Simulation summary

MgZnTe2 [Cm] by PBEsol -> average distance from the Te site to its 4 nearest neighbors 2.712 Å
Au1 Ce1 Sn1 [P6$_3$mc, hexagonal] by MS2 -> magnetization M 0.3 μB per atom
Ge1 Nb2 O8 Sn1 [Cmm2, orthorhombic] by PET-MAD-S 1.6 (machine-learned potential) -> atomic volume 12 Å^3/atom
Pd1 Th1 [Pnma, orthorhombic], (001) plane strained biaxially by +0.5% by PBEsol -> D(E) averaged from about 0.2 eV below to about 0.2 eV above E$_F$ 0.862 states/eV per atom, strain energy per atom 0.285 meV/atom, mean in-plane stress (negative in compression) 0.418 GPa